DFT results

At the r²SCAN+rVV10 level, magnesium- and antimony-doped TiO$_2$ anatase (4 Mg and 8 Sb in place of titanium in 12 formula units) (most stable configuration found, cell and ions fully relaxed, Cm symmetry) (remark: not checked against measurements) shows a Mg effective coordination number of 5.9, a largest Mg displacement magnitude u$_{max}$ from ideal positions of 0.11 Å and a largest O displacement magnitude u$_{max}$ from ideal positions of 0.14 Å.